First-principles data

TlTaSe3 (space group Pnma), (010) surface, 5.4 Å film by HSE06 → ionization potential 6.4 eV
palladium selenite (space group C2/m, monoclinic), 2D sheet, 3L by HISS → ionization potential 7.0 eV
samarium oxyfluoride (space group Pnma, orthorhombic), (001) facet, slab thickness = 3.4 Å by PBEsol → ionization potential 5.0 eV
SrCuBi (space group P63/mmc), (11-20) surface, 9.2 Å film by LDA → ionization potential 3.9 eV
strontium orthosilicate (space group Fddd, orthorhombic), (001) facet, slab thickness = 9.7 Å by HSE06 → ionization potential 6.7 eV
K3NbSe2Te2 (space group Fmm2), (110) surface, 12.1 Å film by optPBE-vdW → ionization potential 5.3 eV
Al2GaAsSb2 (space group I-4m2, tetragonal), (100) facet, slab thickness = 4.2 Å by r2SCAN → ionization potential 5.2 eV
KHI2 (space group I4/mcm), (100) surface, 11.8 Å film by PBEsol → ionization potential 6.3 eV
Al2GaIn2Sb5 (space group I-4m2, tetragonal), (100) facet, slab thickness = 8.9 Å by HSE06 → ionization potential 5.0 eV
gadolinium pyrosilicate (space group P21/c, monoclinic), (010) facet, slab thickness = 11.0 Å by HSE06 → ionization potential 7.1 eV
NaO2Cl (space group C2/c), (100) surface, 5.8 Å film by TASK → ionization potential 5.3 eV
NiSrF6 (space group R-3m, rhombohedral), (11-20) facet, slab thickness = 10.7 Å by r2SCAN+rVV10 → ionization potential 9.3 eV
indium(III) sulfide (space group Fddd, orthorhombic), (010) facet, slab thickness = 10.7 Å by r2SCAN+D3(BJ)-ATM → ionization potential 6.2 eV
antifluorite rubidium monoxide, (110) facet, slab thickness = 19.0 Å by HSE06 → ionization potential 2.7 eV
CsBC2F8 (space group P21/m), (010) surface, 7.5 Å film by PBEsol → ionization potential 7.3 eV
CdFrP (space group P4/nmm, tetragonal), (100) facet, slab thickness = 9.0 Å by HSE06 → ionization potential 3.2 eV